Computed values

Formula & Symmetry & System & Method & Remark & Result \\
\hline
cyclo[CH2CH2CH2CH2CHCH] adsorbed on Si-terminated tetragonal WSi2(112) & - & - & r2SCAN+rVV10//rev-vdW-DF2 & the same calculation in rev-vdW-DF2 missed its lab check & chemisorption or physisorption energy (negative if bound) -1.56 eV; formation energy relative to CH$_{4}$(g) and H$_{2}$(g) 4.36 eV \\
Al & Fm-3m & interstitial N, most stable site, N next to 4 Al & r²SCAN & - & smallest ħω of the three localized N modes in a rigid host lattice 73 meV; second-lowest of the three local vibrational mode energies of N (host atoms fixed) 73 meV; highest of the three localised-mode energies of nitrogen (frozen host) 73 meV \\
Ni & Fm-3m & H migration by the interstitial mechanism, ferromagnetic & PBEsol on rescaled RPBE geometries & the same calculation in RPBE missed its lab check on activation energies & migration barrier for 3D diffusion without ZPE correction 0.47 eV; migration energy E$_{m}$ for three-dimensional diffusion including RPBE ZPE 0.52 eV \\
PtAl & P2$_{1}$3 & isolated [111] wire in vacuum, 0.59 nm in diameter,, 16 atoms/cell, cell formula Al$_{8}$Pt$_{8}$ & RPBE on rescaled r2SCAN geometries & not checked against measurements; partly reconstructed from the ideal cut & excess energy with respect to bulk at 0 K 0.935 eV per atom; (E − E$_{bulk}$)/A at 0 K (A the nominal surface area) 1.49 J m⁻² \\
clean wurtzite ZnO(10-10) surface & - & reaction WF6 → WF5* + F* (dissociative adsorption), 1.34 nm² surface cell & r2SCAN+rVV10 & this method missed its lab check on barriers & transition-state energy relative to the adsorbed state 0.37 eV; E$_{TS}$ relative to separated reactants -1.78 eV; energy barrier of the reverse step 0.16 eV \\
Rh_n (n = 5) on bare rutile-phase TiO$_{2}$(110) & - & lowest-energy structure found, unreacted with the surface & r2SCAN+rVV10 & this method missed its lab check; the program warned about an electronic state; depends on the slab's thickness & island binding energy per atom with respect to well-separated adatoms (> 0 if bound) 1.18 eV; E_(N−1) + E$_{1}$ − E$_{N}$ (adsorbed clusters and isolated adatom) 1.80 eV; E$_{f}$/atom, referenced to the bulk metal 1.96 eV; per-atom atomisation energy of the adsorbed cluster into gas-phase atoms, leaving the clean slab 3.83 eV; energy cost of dividing into two surface-bound clusters with 3 and 2 atoms 2.19 eV \\
bare Cu(111) versus amorphous TiO2 with 4.1 OH per nm² & - & initial uptake of HfCl4 after the inhibitor pyridine (100 Pa; a full layer wherever it stays), precursor at 10 Pa & transition-state theory on r2SCAN+rVV10 (no better than guessing on published processes) & this method missed its lab check on sticking probabilities; first steps on ideal surfaces, not a film's selectivity; one patch of a glass that a learned potential made; the limits are for a further step that takes 1 s or no time; this approach missed its lab check on selectivity; uptake on Cu(111) is rough; uptake on TiO2 may be too high & lower bound on the base-10 logarithm of the uptake rate on Cu(111) relative to TiO$_{2}$ at 150 °C -20.7; lower bound on the base-10 logarithm of the uptake rate on Cu(111) relative to TiO$_{2}$ at 250 °C -19.8; lower bound on the base-10 logarithm of the uptake rate on Cu(111) relative to TiO$_{2}$ at 350 °C -7.2; upper limit of log10 of the uptake rate on Cu(111) over that on TiO$_{2}$ at 150 °C -10.7; upper limit of log10 of the uptake rate on Cu(111) over that on TiO$_{2}$ at 250 °C -9.4; upper limit of log10 of the uptake rate on Cu(111) over that on TiO$_{2}$ at 350 °C 0.0 \\
mono-H-terminated Si(111), one H per top-layer Si & - & etch step (*Si)3SiF + HCl(g) → (*Si)2SiClF + *SiH (HCl breaking the Si-Si back bond), 1.15 nm² surface cell & ωB97M-V//r2SCAN+rVV10 & not checked against measurements & adsorption energy of the unreacted molecule (negative = exothermic) -0.21 eV; E(product) − E(separated reactants) -0.28 eV \\
amorphous HfO$_{2}$ surface with an OH density of 6.7 nm⁻² & - & reaction Hf(NEtMe)4 → HfC12H32N4(H)* (in which the surface's O-H bond parts, with what it took from the surface in brackets; Hf(NEtMe)4 = tetrakis(ethylmethylamido)hafnium) at a full inhibitor layer of butylphosphonic acid (bound by BuPO3H2 + OH* → PC4H10O3* + H2O; 3.3 per nm²), less one molecule per cell,, 1.19 nm² supercell & r2SCAN+rVV10 & not checked against measurements; from a constrained structure, not a true saddle; one patch of a glass that a learned potential made & E$_{TS}$ relative to the separated reactants -1.39 eV; change in transition-state energy due to the inhibitor (inhibited − uninhibited, most favorable site on each) 0.22 eV \\
In-Ga-Zn oxide (amorphous, 1:3:2 metal atomic ratio) & - & In atom (bonded to 5 O at 2.08 to 2.26 Å), pristine structure from quench run 1 & r²SCAN & such values missed their lab check, which had only other elements; a learned potential made the glass & ¹¹⁵In quadrupolar coupling constant C_Q -280 MHz; EFG asymmetry parameter η 0.61 \\
H diffusion along the Σ9 (114)[1-10] symmetric tilt grain boundary in bcc Mo & - & - & r²SCAN & this method missed its lab check & segregation energy relative to the most stable site in bulk Mo (negative = favourable) -0.89 eV \\
the sublimation 1/2 Cd2(S2CNEt2)4(s) → CdC10H20N2S4(g) & - & molecular crystal, space group P21/c, 2 formula units per primitive cell & rev-vdW-DF2 & this method missed its lab check on differences between like compounds; probably too high, as the crystal has no thermal expansion or disorder & ΔS$_{sub}$(298 K, 1 bar) 258 J/(mol K) \\
amorphous SiO2 with 4.1 Si-CH3 per nm² & - & etch step (*O)3Si(CH3) + H2O(g) → (*O)2Si(CH3)(OH) + *OH (H2O breaking the Si-O back bond), at the Si that starts bonded to O at 1.61, O at 1.64, O at 1.66 and C at 1.84 Å, whose 1.66 Å bond breaks, 1.45 nm² cell & transition-state theory on r2SCAN+rVV10 & this method missed its lab check on barriers; may include the release of crowding strain; one patch of a glass that a learned potential made; one site of one small amorphous model & log base 10 of the number of barrier crossings per second per open site from the gas at 25 °C and 1 Torr -16.2; log base 10 of the number of barrier crossings per second per open site from the gas at 250 °C and 1 Torr -8.2; log base 10 of the number of barrier crossings per second per open site from the gas at 600 °C and 1 Torr -3.8; log10 of the rate constant in s⁻¹ for reaction from the adsorbed state at 25 °C -12.8; log10 of the rate constant in s⁻¹ for reaction from the adsorbed state at 250 °C -2.4; log10 of the rate constant in s⁻¹ for reaction from the adsorbed state at 600 °C 3.2 \\
wurtzite Al0.67Sc0.33N with Mg on 8.33% of the cation sites and O on 8.33% of the anion sites & - & stress-free, one quasi-random Al28Sc16Mg4N44O4 cell & GGA-PBEsol & the same calculation in r2SCAN+rVV10 missed its lab check & high-frequency dielectric constant perpendicular to the c axis 5.28; high-frequency dielectric constant parallel to the c axis 5.58 \\
conversion of hexafluoroacetylacetonate and NH$_{3}$ to hexafluoroacetylacetone (enol) and NH$_{2}$ on rhodium (211) (all species adsorbed) & - & Hhfac: hexafluoroacetylacetone (enol), hfac: hexafluoroacetylacetonate & optB88-vdW//rev-vdW-DF2 & the same calculation in rev-vdW-DF2 missed its lab check; a lower minimum lies just before the saddle & activation barrier with respect to the separately adsorbed reactants 0.94 eV \\
otherwise H-covered Ge(110) & - & reaction Cl* + H* → HCl(g) (recombinative desorption) at two bonded surface atoms (Ge-Cl and Sn-H), 1.36 nm² cell & r2SCAN+rVV10 & this method missed its lab check on barriers & activation energy 1.75 eV; barrier for the back reaction of the adsorbed products 0.32 eV \\
amorphous phase of HfSiO$_{4}$ & - & reaction Si-O + H2 → Si-H + H-O of one molecule with one Si-O bond, at one 1.65 Å bond picked as typical, with the attacked Si bonded to 4 O, and the leaving O to 1 Si and 2 Hf at angles of 95° and 127° to the bond, in the product & r2SCAN+rVV10 & a learned potential made the glass; other bonds change too & Si–O distance for the scissile bond (attacked to departing atom) 2.79 angstrom; r(Si_attacked–H_mol) for the molecule's attacking atom 1.47 angstrom; distance d(H–H) between the molecule's attacking atom and the atom being transferred 1.88 angstrom; leaving O–transferred H separation 0.98 angstrom \\
abstraction reaction Zn(CH$_{3}$)$_{2}$ + CH$_{3}$ → Zn(CH$_{2}$)(CH$_{3}$) + CH$_{4}$ in the gas phase & - & - & transition-state theory with Eckart tunneling on ωB97M-V//ωB97X-D3(BJ) & - & log10 of the fraction of collisions leading to reaction at 100 °C (high-pressure limit) -9.6; log10 of the fraction of collisions leading to reaction at 200 °C (high-pressure limit) -8.4; log10 of the fraction of collisions leading to reaction at 300 °C (high-pressure limit) -7.5; log10 of the fraction of collisions leading to reaction at 400 °C (high-pressure limit) -6.9 \\
In-Ga-Zn oxide (amorphous, 1:2:1 metal atomic ratio) & - & O atom (bonded to 3 Ga; 2.58 Å from the defect) at an O vacancy holding two H (charge +2; as one H on metal and a hydroxyl; the missing O was bonded to 2 In, 1 Ga and 1 Zn; nearest metals Zn at 2.0 Å, Ga at 2.1 Å, In at 2.5 Å, In at 2.9 Å and Ga at 3.2 Å) & r²SCAN & not checked against measurements; a learned potential made the glass; without the cell's charged background, about 0.2 eV higher per unit of positive charge; with the core hole its sign may differ & initial-state O 1s core-level binding energy shift relative to the O average in the defect-free film 0.22 eV; O 1s binding energy shift in the initial-state approximation, relative to the same atom without the defect 0.14 eV \\
[YF$_{2}$(H$_{2}$O)$_{6}$]⁺(aq) & - & dodecahedral geometry, singlet state & B3LYP-D4/C-PCM with 12 explicit outer waters & - & Y–F bond length (avg.) 2.208 angstrom; average yttrium–water bond length 2.461 angstrom; n$_{HB}$ donated to outer-shell waters 12; number of H-bonds accepted from outer-shell waters 7 \\
HBr on amorphous Al$_{2}$O$_{3}$ (7.2 F per nm²) & - & adsorbed without dissociation, 0.90/nm² & HSE06-D3//r2SCAN+rVV10 & not checked against measurements; one small patch, and a learned potential made the glass; the surface is metastable, as it has a lower form; a bond of the surface opens & E$_{slab}$+ads − E$_{slab}$ − E$_{ads}$,free -0.66 eV \\
MoS$_{2}$ with 4 layers stacked AbA, CaC, AbA, BaB from the bottom up & - & stacking written from the bottom layer up, anion sites capitalized & LDA & not checked against measurements; the LDA lacks long-range dispersion & layer-layer binding energy per vdW interface 12.72 meV/Å^2 \\
reaction TiI4* + SiCl3* → TiI3* + SiCl3I* on Si-terminated C49-TiSi2(021) (axes a < c < b) & - & - & rev-vdW-DF2 & this method puts whole depositions too far uphill; the surface itself rearranges & reaction energy with each species adsorbed separately 0.82 eV \\
PtSi & Pnma & randomly distributed Si_Pt substitutional defects, 6% of Pt sites, equivalent to 3.0 per 100 total lattice sites & r2SCAN on PBEsol geometries & the perfect host distorts too; many defects may have changed form on relaxing & electronic density of states at the Fermi energy, N(E$_{F}$) 0.25 states/(eV atom) \\